Computed values

Crystal	Symmetry	System	Theory	Remark	Result
SnSi2Ge3	P3m1	neutral Ge-on-Sn antisite, 24-atom cell	LAK	-	electronic density of states near the Fermi level (within about 0.4 eV) 0.021 states/eV per atom
trigonal ordered W₀.₂₅Mo₀.₇₅N	P3̄m1, no. 164	neutral V_W center, 32-atom host supercell	DFT-r2SCAN	-	electronic density of states near the Fermi level (within about 0.4 eV) 0.366 states/eV per atom
trigonal ordered Ta₀.₃₇₅Nb₀.₆₂₅N	P3m1, no. 156	C_N center (site 7 of 8), doped with 12.5% carbon	DFT-PBEsol	-	electronic density of states near the Fermi level (within about 0.4 eV) 0.222 states/eV per atom
Ti2AlN	Cmcm	under -0.5% of biaxial strain in the (10-10) plane (on the ordered crystal's own axes)	r2SCAN+rVV10	-	electronic density of states near the Fermi level (within about 0.4 eV) 0.420 states/eV per atom
hexagonal HfMoN₂	P6̄m2, no. 187	-	SCAN	-	electronic density of states near the Fermi level (within about 0.4 eV) 0.508 states/eV per atom
hexagonal C₂SiTa	P6₃mc, no. 186	neutral Si_C center (next to 3 Si and 1 Ta), 32-atom host supercell	DFT-PBEsol	-	electronic density of states near the Fermi level (within about 0.4 eV) 0.323 states/eV per atom
trigonal Cu₄NaS₄	P3̄m1, no. 164	-	WC	-	electronic density of states near the Fermi level (within about 0.4 eV) 0.256 states/eV per atom
Si2CGe	P3m1	-	DFT-PBEsol	-	electronic density of states near the Fermi level (within about 0.4 eV) 0.189 states/eV per atom
trigonal Pt₂Rh	P3̄m1, no. 164	biaxial ε∥ = +1.5% in (0001) ∥ {111}_cubic	DFT-PBE	-	electronic density of states near the Fermi level (within about 0.4 eV) 1.667 states/eV per atom
beta-antimony(III) telluride	-	-	r2SCAN+D3(BJ)	-	electronic density of states near the Fermi level (within about 0.4 eV) 0.547 states/eV per atom
In6PAs3Sb2	Cm	-	DFT-r2SCAN	-	electronic density of states near the Fermi level (within about 0.4 eV) 0.345 states/eV per atom
tetragonal CoFeNi	I4mm, no. 107	Al_Co center, 1 out of 9	DFT-r2SCAN	-	electronic density of states near the Fermi level (within about 0.4 eV) 0.721 states/eV per atom; spin polarization around the Fermi energy -61.63 %; total magnetic moment per cell 44.77 μB; maximum local spin moment 2.860 μB
rhombohedral ordered InP₀.₅Sb₀.₅	R3m, no. 160	Pb_In center (next to 3 P and 1 Sb), 1 out of 14	DFT-PBE	doubtful	electronic density of states near the Fermi level (within about 0.4 eV) 0.151 states/eV per atom
Li6SiWS8	P-42m	-	DFT-PBE	doubtful: the average over energy may be far from the value at the Fermi level itself, and can even change the other way	electronic density of states near the Fermi level (within about 0.4 eV) 0.467 states/eV per atom
pyrite-type nickel disulfide	Pa3̄, no. 205	-	DFT-r2SCAN	-	electronic density of states near the Fermi level (within about 0.4 eV) 0.717 states/eV per atom
trigonal Li₂O₂Ta	P3̄m1, no. 164	-	SCAN	-	electronic density of states near the Fermi level (within about 0.4 eV) 0.155 states/eV per atom